At the DFT (PBEsol) level, the (100) CdSn4Se5 surface (space group #87) (18.6 Å film) shows an electron affinity of 4.00 eV. At the r2SCAN meta-GGA level, Te at the As position in Li2ThAs2 (space group #164) (1 in 18) shows a lattice constant a of 4.306 Å, a lattice constant c of 7.029 Å, a mean distance from the doped site to its 7 nearest neighbours of 2.965 Å and a change in volume per atom of 0.780 %. According to MS-B86bl, a (100)-oriented film of FeIr2Pt (about 8 Å thick) has a work function of 5.14 eV. According to PET-MAD-S 1.6 (machine-learned potential), MoIr8 (space group #139) has a lowest optical phonon at the zone centre (negative if imaginary) of 87.38 cm⁻¹.